Simulation summary

Compound  Space group  Theory  Remark  CoPSe–CoPTe mixing energy (Pbca endmembers as reference) [meV/atom]
Co4P4Te3Se  Pc  LDA+U  doubtful: it includes the strain energy of another functional's geometry  18.31